r2SCAN+rVV10 run on parallel bilayer of Bi2SeTe2 in AbCaB AbCaB stacking, stacking order: bottom → top, anions: uppercase (remark: not checked against measurements) finished: VBM relative to the vacuum level above (at 0.08 of the way from Γ to K) = -5.444 eV, share of the VBM partial charge density in layer 1 from the bottom = 50 %, share of the VBM partial charge density in layer 2 from the bottom = 50 %, conduction band edge at Γ with respect to the vacuum level above the slab = -4.535 eV, layer-projected weight of the conduction band minimum (CBM) on layer 1 from the bottom = 50 %, layer-projected weight of the conduction band minimum (CBM) on layer 2 from the bottom = 50 %
ωB97M-V/SMD//B3LYP-D4 run on H2O2-mediated oxidation of the Si-Si bond of SiF3-SiF3 (cluster model for Si) in water, 3 additional explicit water molecules, 1 M etchant, stepwise oxidation (remark: this method missed its lab check) finished: electronic energy of the seventh transition state relative to the separated reactants (2 Si-O bonds form, Si-Si breaks, O-O breaks and H transfer) = -46.9 kJ/mol, relative electronic energy of the product complex (separated reactants set to zero) = -674.7 kJ mol⁻¹
PBEsol run on cubic Cu [Fm-3m, #225], gallium impurity atom on the (111) facet, fcc-site adsorption of atomic Ga on the terrace, line density 1 per 7.6 Å of step, non-reconstructed (332) vicinal face with close-packed B steps (triangular risers), 11.7 Å terrace width (remark: converged only to about 0.04 eV) finished: work function change relative to the clean surface = -0.22 eV
PBEsol on r2SCAN geometries run on cubic GaSb [F-43m, #216], coherent (111) twin boundary, rotational twin (remark: not checked against measurements) finished: fault energy per unit area = 21.0 mJ/m²
r²SCAN run on cubic RuSi [Pm-3m, #221], Ni diffusing by the vacancy mechanism, at a Ru lattice site with a paired Ru vacancy, rich limits bounded by the pure elements or by spontaneously forming vacancies, no competing compounds included (remark: this method missed its lab check; an upper bound; diffusion in real samples may be far faster) finished: diffusion activation energy at the equilibrium vacancy concentration under Ru-rich conditions = 4.36 eV, diffusion activation energy at the equilibrium vacancy concentration under Si-rich conditions = 4.09 eV
rev-vdW-DF2 run on bond-breaking step CCO* → C2* + O* on oxygen-precovered molybdenum (321), 18.9 O nm⁻², periodic surface cell of 1.11 square nanometres (remark: this method missed its lab check on clean surfaces' barriers; the surface itself rearranges; the layer rearranges into a higher form than its reference, and a lower one may exist; an adsorbed state may be short-lived; the layer has a lower arrangement that the search missed; the barrier may be too high, as the path starts above the reactants' lowest state; counts from the reactant's rearranged layer; the top may be too high, as its layer is in a higher form than the reactant's; may include a further rebuilding of the surface) finished: E_a of the reverse step, with the products adsorbed apart as the reference = 2.55 eV
r²SCAN run on amorphous InGaO_x (In/Ga = 1/5), O atom (bonded to 1 In and 2 Ga at 1.84 to 2.15 Å), undefected host, quenched structure no. 3 (remark: such values missed their lab check; a learned potential made the glass) finished: ¹⁷O quadrupolar coupling constant C_Q = 5.42 MHz, electric field gradient asymmetry parameter = 0.16
RPBE//rev-vdW-DF2 run on SiH4 adsorbed on Si-terminated TaSi2(10-12) precovered with 7.9 CH3 per nm², 1.53 nm² cell (remark: the same calculation in rev-vdW-DF2 missed its lab check on clean surfaces; the surface itself rearranges; the layer rearranges into a higher form than its reference, and a lower one may exist; it may split as it lands; an adsorbed state may be short-lived; the layer has a lower arrangement that the search missed) finished: adsorption energy penalty vs. the clean surface (positive = weaker binding) = 0.42 eV
r²SCAN run on amorphous GaZnO_x (Ga/Zn = 1/5), O atom (bonded to 4 Zn at 1.92 to 2.03 Å), undefected host, quenched structure no. 6 (remark: such values missed their lab check; a learned potential made the glass) finished: ¹⁷O quadrupolar coupling constant C_Q = -0.97 MHz, electric field gradient asymmetry parameter = 0.13
r2SCAN on HSE06 geometries run on β-Ga2O3 [C2/m, #12], Ga-site Si next to Ga-site Ti (Si_Ga–Ti_Ga), charge +1, spin 1/2, on the Ga site with 4 O at a mean 1.84 Å and the Ga site with 6 O at a mean 2.00 Å, about Cs symmetry, nucleus: O with 2 Ga at 1.82 to 1.93 Å and 1 Ti at 2.00 Å, 2.0 Å from the atom with the most spin, mean of 2 alike finished: ¹⁷O quadrupolar coupling constant C_Q = -3.80 MHz, Voronoi atomic spin population ρ = 0.018 electrons
ωB97X-D3(BJ) run on the gas-phase silylation Cu(acac)2 + SiHCl3 → Cu(SiCl3)(acac) + Hacac, Hacac: acetylacetone (enol), acac: acetylacetonate finished: Cu–O bond distance (reacting bond, first reactant) = 1.92 Å, Mayer bond order of the first reactant's reacting copper–oxygen bond = 1.16, Cu Hirshfeld charge (first reactant) = 0.65 e, r(H-Si) for the reacting bond of reactant 2 = 1.47 Å, Mayer bond order of the reacting H-Si bond in the second reactant = 0.94
r2SCAN+rVV10 run on W(110) (clean surface), O atom (bonded to C, and to 2 W of the surface) of intact adsorbed butanal, surface coverage 0.88 nm⁻² finished: interatomic distance between bonded O and C atoms = 1.44 Å, shortest O–W bond length to the surface = 2.07 Å, d_max(O–W_surf) = 2.26 Å, vertical offset Δz from the highest non-H atom of the pre-adsorption surface = 1.6 Å
LDA on r2SCAN+rVV10 geometries run on shorted FeCAP made of (001)-oriented Pca21 Hf0.5Zr0.5O2 and (111)-oriented, nitrogen-terminated HfN electrodes, 8-cation-layer ordered-alloy film, NaCl-type HfN coherently strained to it, single domain, atomically abrupt interfaces, cubic fluorite as the polarization reference (remark: the same calculation in HSE06 missed its lab check; the electrode is strained by up to 5.3%; an electrode reconstructed; sensitive to spin) finished: Φ_n (P pointing away from the interface) = 1.08 eV, φ_Bn at the interface where P points from the film into the electrode = 0.48 eV, Schottky barrier for holes Φ_Bp (P away from the contact) = 2.87 eV, depth of the valence-band maximum below the electrode Fermi level (P toward the interface) = 3.47 eV
rev-vdW-DF2 run on the reaction HfCp(NH)Cl* → HfCpCl* + NH* on Hf/N-terminated HfN(100) (remark: this method missed its lab check) finished: activation energy from the adsorbed reactant = 2.15 eV
r²SCAN run on tetragonal WSi2 [I4/mmm, #139], Rh diffusing by the vacancy mechanism, on the Si sublattice, in a pair with one Si vacancy (remark: not checked against measurements; may not be converged with the cell's size) finished: impurity–vacancy binding energy (positive if attractive) = 0.35 eV
r²SCAN run on amorphous InZnO_x (In/Zn = 1/2), O atom (bonded to 2 In and 2 Zn; 2.94 Å from the defect) at interstitial H (charge +1; as a hydroxyl; nearest metals Zn at 2.4 Å, Zn at 2.5 Å, Zn at 2.5 Å, In at 2.6 Å and Zn at 2.6 Å) (remark: not checked against measurements; a learned potential made the glass; without the cell's charged background, about 0.2 eV higher per unit of positive charge; with the core hole its sign may differ) finished: initial-state O 1s binding energy relative to the average for oxygen in the defect-free film = -0.09 eV, initial-state ΔBE(O 1s) vs. the same atom without the defect = 0.21 eV
r2SCAN+rVV10 run on bare C54-TiSi2(001), surface Si atom (bonded to 4 Ti and Si, and to Ta of the adsorbate; 0.1 Å above the adsorbate-free surface's top heavy atom) beside intact adsorbed Ta(NtBu)(NEt2)3, coverage 0.64 per nm² (remark: the thin slab distorts; the surface is metastable, as it has a lower form; partly dissociated, with a bond stretched by over 18%; at best metastable, as a reacted form is lower; a bond of the surface opens) finished: Si-Ti bond length (min) = 2.56 Å, length of the longest silicon–titanium bond = 3.07 Å, Si-Si bond distance = 2.59 Å, r(Si_surf–Ta_ads) = 2.89 Å
r2SCAN on HSE06 geometries run on HfZrO4 [Pc, #7], Hf-site Al next to Hf-site W (Al_Hf–W_Hf), polar orthorhombic phase, Hf and Zr in alternate (001) planes, charge 0, spin 1/2, about C1 symmetry, nucleus: Zr with 7 O at 2.06 to 2.27 Å, 3.39 Å from the atom with the most spin (remark: hardly checked against measurements for such a metal; the isotropic part is numerically unsure by about 3 MHz; the isotropic part lacks core polarization; in a test radical the isotropic part was over 25% off the all-electron value) finished: isotropic ⁹¹Zr HFCC = -6.92 MHz
r2SCAN+rVV10 run on brookite-type TiO2 with 1 Pb on the Ti sublattice and 1 vacancy on the O sublattice per 8 formula units, most favorable arrangement found, no external stress (remark: this method missed its lab check; the rutile cell is partly reconstructed; these methods wrongly put other TiO2 phases below rutile; the brookite cell's phonons weren't tested) finished: relative phase energy E − E(rutile) = -7.2 meV per formula unit
optB86b-vdW run on bilayer of BiTeBr (Te-Bi-Br from the bottom) in AbC AcB stacking, stacking order: bottom → top, anions: uppercase (remark: not checked against measurements) finished: valence-band maximum (VBM) vs. vacuum above the slab = -6.628 eV, conduction band edge with respect to the vacuum level above the slab = -5.621 eV
r2SCAN+rVV10 run on Ir(111) (clean), band of the Mo-O stretch of O bonded to Mo (one mode per cell) at the reacting site after the step MoO2Cl* → MoO2* + Cl* (earlier: MoO2Cl2 dissociates at its bond to Cl), slab model with a cell area of 1.0 nm² (remark: such values missed their lab check in r2SCAN+rVV10; the product may have lower forms) finished: wave number (harmonic) = 978 cm^-1
r²SCAN run on cubic NbN [Fm-3m, #225], relaxed [100] tensile loading at a fixed hydrostatic pressure of 4 GPa, with the pressurized crystal as the stress and strain reference (remark: not checked against measurements; in r2SCAN the structure is unstable, or nearly so, even before it's strained; earlier instabilities weren't tested) finished: ideal tensile strength (first maximum of the true stress) = 33.1 GPa, ε_eng at peak tensile stress = 12.5 %
PBEsol on r2SCAN geometries run on tetragonal CuAl2 [I4/mcm, #140], Ca diffusing by the vacancy mechanism, at an Al lattice site with a paired Al vacancy, rich limits bounded by the pure elements or by spontaneously forming vacancies, no competing compounds included (remark: the same calculation in r2SCAN missed its lab check; an upper bound; diffusion in real samples may be far faster) finished: diffusion activation energy at the equilibrium vacancy concentration under Cu-rich conditions = 1.72 eV, diffusion activation energy at the equilibrium vacancy concentration under Al-rich conditions = 1.98 eV
HSE06-D3(BJ)//r2SCAN+rVV10 run on slab of Si(110) whose top-layer atoms are each capped with one F, etch step (*Si)(*SiF)2SiF + H2O(g) → (*Si)(*SiF)2Si(OH) + HF(g) (H2O replacing F), lateral cell size: 1.25 nm² (remark: not checked against measurements; includes a rearrangement after desorption) finished: E_des of the gaseous product = -0.28 eV
G0W0@ωB97X-D3(BJ)//ωB97X-D3(BJ) run on gaseous TaCl4(OCH2CF3), name: tetrachloro(2,2,2-trifluoroethoxo)tantalum (remark: not checked against measurements) finished: BE of occupied level 7 (levels counted from the highest, degeneracies grouped) = 13.3 eV, BE of occupied level 8 (levels counted from the highest, degeneracies grouped) = 13.8 eV, BE of occupied level 9 (levels counted from the highest, degeneracies grouped) = 13.9 eV, BE of occupied level 10 (levels counted from the highest, degeneracies grouped) = 14.0 eV, BE of occupied level 11 (levels counted from the highest, degeneracies grouped) = 14.8 eV, BE of occupied level 12 (levels counted from the highest, degeneracies grouped) = 15.5 eV
transition-state theory on rev-vdW-DF2//r2SCAN+rVV10 run on bare TaN(0001) in the θ phase, ending in Ta, etch step CH3F(g) → CH3 (on 3 Ta) + F (on 3 Ta) (CH3F breaking its C-F bond), in-plane supercell area: 0.89 nm2 (remark: not checked against measurements; a structure isn't fully relaxed; its electronic state is in doubt; the surface is metastable, as it has a lower form) finished: log10 of the rate per empty site in s⁻¹ for gas-phase reactant at 1 Torr crossing the barrier at 25 °C = 0.7, log10 of the rate per empty site in s⁻¹ for gas-phase reactant at 1 Torr crossing the barrier at 250 °C = 1.9, log10 of the rate per empty site in s⁻¹ for gas-phase reactant at 1 Torr crossing the barrier at 600 °C = 2.8, log10(k/s⁻¹) from the adsorbed state at 25 °C = 5.3, log10(k/s⁻¹) from the adsorbed state at 250 °C = 8.8, log10(k/s⁻¹) from the adsorbed state at 600 °C = 10.8
r2SCAN+rVV10 run on OH-covered monoclinic HfO2(-111) (2.3 terminal OH nm⁻², 2.3 bridging OH nm⁻²), band of the Hf-O stretch of O bonded to Hf and Si (the higher in wavenumber of 2 such; one mode per cell) at the reacting site after the step O-H* + SiH3(NSi2H6) → O-SiH3* + disilazane, slab model with a cell area of 1.3 nm² (remark: such values missed their lab check in r2SCAN+rVV10; the product may have lower forms) finished: wave number (harmonic) = 616 cm^-1
r2SCAN ΔSCF on r2SCAN+rVV10 geometries run on Pt(111) (clean surface), O atom (bonded to H and C, and to Pt of the surface) of intact adsorbed MeOH, surface coverage 0.94 nm⁻² (remark: not checked against measurements) finished: core-level O 1s binding-energy shift (relative to O bonded to H and C in gaseous MeOH, after adding the adsorbate-free surface's work function) = -0.80 eV, initial-state part of the O 1s shift (relative to O bonded to H and C in gaseous MeOH, after adding the adsorbate-free surface's work function) = 2.73 eV, final-state (screening) part of the O 1s shift (relative to O bonded to H and C in gaseous MeOH, after adding the adsorbate-free surface's work function) = -3.53 eV
HSE06 on r2SCAN geometries run on amorphous GaZnO_x (Ga/Zn = 1/2), Zn atom (bonded to 4 O; 2.65 Å from the defect) at an O vacancy holding two H (charge +2; as one H on metal and a hydroxyl; the missing O was bonded to 4 Zn; nearest metals Zn at 1.8 Å, Zn at 1.9 Å, Zn at 2.1 Å, Zn at 2.4 Å and Zn at 3.4 Å) (remark: such values missed their lab check; a learned potential made the glass) finished: ⁶⁷Zn quadrupolar coupling constant C_Q = -23.9 MHz
r²SCAN run on B on Si's site near the interface of pseudomorphic Si0.75Ge0.25 on Si(001), depth in Si0.75Ge0.25 = 3.4 Å, relative to interface 1 (remark: one site in one model; shallow levels aren't counted) finished: defect charge q stable over the whole Si0.75Ge0.25 bandgap = -1 e
HSE06 on r2SCAN+rVV10 geometries run on t-phase ZrO2 (P42/nmc) with 6.25% Sr (cation-site basis) and 3.12% compensating O vacancies (O-site basis), epitaxially strained to the (111) plane of the polar phase at 0% biaxial strain, in its own lowest-energy orientation, single Zr30Sr2O62 SQS (remark: the same calculation in r2SCAN+rVV10 missed its lab check) finished: total energy difference with respect to the Pca2_1 ferroelectric film = -4.5 meV per formula unit
r²SCAN run on orthorhombic ZrSi2 [Cmcm, #63], Si-site Na (Na_Si), lowest-energy inequivalent site (remark: not checked against measurements) finished: solution energy of Na relative to bulk Na and bulk Si = 1.73 eV